DFT results

α-cristobalite SiO2(101) with 4.9 single silanols per nm², band of the O-H stretch of OH bonded to Hf (the 2nd highest in wavenumber of 3 such; one mode per cell) at the reacting site after the step O-Hf(C5H5)(OH)2* + H2O → O-Hf(OH)3* + CpH (earlier: HfCp(NMe2)3 binds at O-H and loses NMe2 as HNMe2, then H2O replaces the grafted group's NMe2 with OH, releasing HNMe2 (twice)), 1.6 nm² cell by r2SCAN+rVV10 (remark: not checked against measurements; the product may have lower forms) -> IR band intensity per simulation cell (electric field along the surface normal) 17 km/mol